With r2SCAN meta-GGA, we obtain for LiGdSiTe4 in Pnma a formation energy per atom of -0.8 eV atom⁻¹.